r²SCAN+rVV10 with HSE06 band edges predicts that a Sr3V2O8(0001) (R-3m)/Nb2O5(100) (C2/c) junction has a valence band discontinuity ΔEv (positive if higher in Sr3V2O8) of 0.53 eV and a conduction band discontinuity ΔEc (positive if higher in Sr3V2O8) of 1.66 eV. DFT-HSE06 gives a ZnSnP2(100) (I-42d)/Si3Ge(110) (P-4m2) [diamond structure (100)] junction (remark: not checked against measurements) a valence band discontinuity ΔEv (positive if higher in ZnSnP2) of -0.77 eV and a conduction band discontinuity ΔEc (positive if higher in ZnSnP2) of 0.12 eV. r²SCAN+rVV10 with HSE06 band edges gives Pnma K2SO4(010) on Pmmn CrSBr(001) a valence band discontinuity ΔEv (positive if higher in K2SO4) of -0.62 eV and a conduction band discontinuity ΔEc (positive if higher in K2SO4) of 5.23 eV. r²SCAN+rVV10 gives F-43m GaP(110) on Fd-3m Si(110) a valence band discontinuity ΔEv (positive if higher in GaP) of -0.39 eV. As measured, the interface of Si with GaP has a valence band offset of 0.8 eV (Si's edge is the higher, (110) face, amorphous or crystalline Si on GaP(110), photoemission). r²SCAN+rVV10 with HSE06 band edges predicts that a CuAlO2(01-12) (R-3m)/CuAlTe2(110) (I-42d) junction has a valence band discontinuity ΔEv (positive if higher in CuAlO2) of -1.56 eV and a conduction band discontinuity ΔEc (positive if higher in CuAlO2) of -0.18 eV. DFT-HSE06 predicts that a GaAs(110) (F-43m)/CdSnP2(110) (I-42d) junction (remark: not checked against measurements) has a valence band discontinuity ΔEv (positive if higher in GaAs) of 0.31 eV and a conduction band discontinuity ΔEc (positive if higher in GaAs) of 0.44 eV. r²SCAN+rVV10 with HSE06 band edges predicts that F-43m GaP(110) on P42/mnm MgF2(100) has a valence band discontinuity ΔEv (positive if higher in GaP) of 5.59 eV and a conduction band discontinuity ΔEc (positive if higher in GaP) of -1.83 eV. r²SCAN+rVV10 with dielectric-dependent hybrid r²SCAN band edges predicts that an AgInTe2(001) (I-42d)/InGaSb2(001) (P-4m2) [zincblende (100)] junction, lattice match 4 (remark: not checked against measurements) has a valence band discontinuity ΔEv (positive if higher in AgInTe2) of -0.34 eV and a conduction band discontinuity ΔEc (positive if higher in AgInTe2) of 0.53 eV. r²SCAN+rVV10 with HSE06 band edges predicts that a ZnCr2O4(110) (Fd-3m)/Cu3NbSe4(110) (P-43m) junction has a valence band discontinuity ΔEv (positive if higher in ZnCr2O4) of -1.38 eV and a conduction band discontinuity ΔEc (positive if higher in ZnCr2O4) of 0.73 eV. r²SCAN+rVV10 with HSE06 band edges gives Fm-3m SrTe(100) on F-43m AlSb(110) a valence band discontinuity ΔEv (positive if higher in SrTe) of -0.59 eV and a conduction band discontinuity ΔEc (positive if higher in SrTe) of 0.05 eV. r²SCAN+rVV10 predicts that an AlGaAs2(100) (P-4m2) [zincblende (110)]/InGaP2(112) (P-4m2) [zincblende (110)] junction, lattice match 3 (remark: not checked against measurements) has a valence band discontinuity ΔEv (positive if higher in AlGaAs2) of 0.10 eV and a conduction band discontinuity ΔEc (positive if higher in AlGaAs2) of 0.09 eV. r²SCAN+rVV10 with HSE06 band edges predicts that an AlP(110) (F-43m)/RbYS2(0001) (R-3m) junction has a valence band discontinuity ΔEv (positive if higher in AlP) of -1.65 eV and a conduction band discontinuity ΔEc (positive if higher in AlP) of -2.61 eV. r²SCAN+rVV10 with dielectric-dependent hybrid r²SCAN band edges gives a CdSnP2(110) (I-42d)/ZnSnAs2(110) (I-42d) junction (remark: not checked against measurements) a valence band discontinuity ΔEv (positive if higher in CdSnP2) of -0.43 eV and a conduction band discontinuity ΔEc (positive if higher in CdSnP2) of 0.23 eV. r²SCAN+rVV10 with HSE06 band edges gives F-43m BeTe(110) on F-43m AlAs(110) a valence band discontinuity ΔEv (positive if higher in BeTe) of 0.24 eV. r²SCAN+rVV10 with HSE06 band edges gives a GeO2(110) (P42/mnm)/AlGaAs2(100) (P-4m2) [zincblende (110)] junction a valence band discontinuity ΔEv (positive if higher in GeO2) of -2.41 eV and a conduction band discontinuity ΔEc (positive if higher in GeO2) of -0.41 eV. r²SCAN+rVV10 with HSE06 band edges gives P42/mnm MgF2(100) on I4/mmm CaO2(001) a valence band discontinuity ΔEv (positive if higher in MgF2) of -3.42 eV and a conduction band discontinuity ΔEc (positive if higher in MgF2) of 1.10 eV. r²SCAN+rVV10 with HSE06 band edges gives a Bi4Ge3O12(100) (I-43d)/MgIn2S4(100) (Fd-3m) junction a valence band discontinuity ΔEv (positive if higher in Bi4Ge3O12) of -0.48 eV. r²SCAN+rVV10 with HSE06 band edges gives a CaCO3(0001) (R-3c)/HfSe2(0001) (P-3m1) junction a valence band discontinuity ΔEv (positive if higher in CaCO3) of -1.13 eV and a conduction band discontinuity ΔEc (positive if higher in CaCO3) of 5.01 eV. r²SCAN+rVV10 with HSE06 band edges gives a Mg2GeO4(111) (Fd-3m)/CaNb2O6(100) (Pbcn) junction a valence band discontinuity ΔEv (positive if higher in Mg2GeO4) of 1.14 eV and a conduction band discontinuity ΔEc (positive if higher in Mg2GeO4) of 1.11 eV. r²SCAN+rVV10 with HSE06 band edges gives a Si2N2O(110) (Cmc21)/Ca3PN(110) (Pm-3m) junction a valence band discontinuity ΔEv (positive if higher in Si2N2O) of -2.92 eV and a conduction band discontinuity ΔEc (positive if higher in Si2N2O) of 2.12 eV. r²SCAN+rVV10 with HSE06 band edges predicts that a SnSe(111) (Cmcm)/HfO2(110) (Pca21) junction has a valence band discontinuity ΔEv (positive if higher in SnSe) of 3.63 eV and a conduction band discontinuity ΔEc (positive if higher in SnSe) of -1.92 eV. DFT-HSE06 predicts that I-42d MgGeP2(100) on P-4m2 Si3Ge(110) [diamond structure (100)], fit 2 (remark: not checked against measurements) has a valence band discontinuity ΔEv (positive if higher in MgGeP2) of -0.58 eV and a conduction band discontinuity ΔEc (positive if higher in MgGeP2) of 0.66 eV. r²SCAN+rVV10 with HSE06 band edges predicts that a TiO2(101) (I41/amd)/GaN(110) (F-43m) junction has a valence band discontinuity ΔEv (positive if higher in TiO2) of -1.71 eV and a conduction band discontinuity ΔEc (positive if higher in TiO2) of -1.12 eV. When the interface of GaN with TiO2 is measured, the valence band offset is 0.09 eV (GaN's edge is the higher, oxidised Ti film, XPS) and the conduction band offset is 0.34 eV (GaN's edge is the higher, oxidised Ti film, XPS). r²SCAN+rVV10 with HSE06 band edges gives Fm-3m GeTe(100) on Imma Zn2SnO4(001) [spinel (100)] a valence band discontinuity ΔEv (positive if higher in GeTe) of 2.70 eV and a conduction band discontinuity ΔEc (positive if higher in GeTe) of 0.16 eV. r²SCAN+rVV10 with HSE06 band edges predicts that P21/c La2Si2O7(001) on P42/mnm MnO2(101) has a valence band discontinuity ΔEv (positive if higher in La2Si2O7) of -0.34 eV and a conduction band discontinuity ΔEc (positive if higher in La2Si2O7) of 4.83 eV. r²SCAN+rVV10 with dielectric-dependent hybrid r²SCAN band edges gives a CdS(11-20) (P63mc)/CuInS2(101) (I-42d) junction (remark: this method missed its lab check) a valence band discontinuity ΔEv (positive if higher in CdS) of -1.32 eV and a conduction band discontinuity ΔEc (positive if higher in CdS) of 0.24 eV. Measurements on the interface of CdS with CuInS2 (chalcopyrite) find a valence band offset of 0.6 eV (in size, XPS). r²SCAN+rVV10 with dielectric-dependent hybrid r²SCAN band edges gives F-43m AlP(110) on P-4m2 AlGaAs2(100) [zincblende (110)] (remark: not checked against measurements) a valence band discontinuity ΔEv (positive if higher in AlP) of -1.02 eV and a conduction band discontinuity ΔEc (positive if higher in AlP) of -0.33 eV. r²SCAN+rVV10 with HSE06 band edges gives a TiO2(100) (P42/mnm)/BaZrO3(100) (Pm-3m) junction a valence band discontinuity ΔEv (positive if higher in TiO2) of -0.39 eV and a conduction band discontinuity ΔEc (positive if higher in TiO2) of -1.69 eV. DFT-HSE06 gives a CuGaTe2(110) (I-42d)/CuInSe2(110) (I-42d) junction a valence band discontinuity ΔEv (positive if higher in CuGaTe2) of 0.55 eV. r²SCAN+rVV10 with HSE06 band edges gives a Bi2Se3O10(110) (C2/c)/CuSbS2(001) (Pnma) junction a valence band discontinuity ΔEv (positive if higher in Bi2Se3O10) of -2.87 eV. DFT-HSE06 gives I-42d CuInS2(103) on I-42d AgGaS2(103), fit 2 (remark: not checked against measurements) a valence band discontinuity ΔEv (positive if higher in CuInS2) of 0.55 eV and a conduction band discontinuity ΔEc (positive if higher in CuInS2) of -0.54 eV. r²SCAN+rVV10 with HSE06 band edges gives R-3m KLaTe2(0001) on C2/c Nb2O5(100) a valence band discontinuity ΔEv (positive if higher in KLaTe2) of 4.03 eV and a conduction band discontinuity ΔEc (positive if higher in KLaTe2) of 1.88 eV.